Computed values

formula & space group & method & elastic stiffness constant C$_{11}$ [GPa] & elastic stiffness constant C$_{12}$ [GPa] & elastic stiffness constant C$_{13}$ [GPa] & elastic stiffness constant C$_{33}$ [GPa] & elastic stiffness constant C$_{44}$ [GPa] & elastic stiffness constant C$_{66}$ [GPa] \\
\hline
tetragonal Cu$_{5}$SbSi & P4/mmm, No. 123 & r²SCAN & 204 & 67.8 & 99.1 & 178 & 54.7 & 24.0 \\